Simulation summary

At the r2SCAN level, O at the F position paired with the F self-interstitial (O_F–F_i) in fluorite calcium fluoride (-1 charge state, C_3v configuration) shows a d(O–F) at the defect of 2.158 Å and a net spin magnetic moment of 1 μ_B.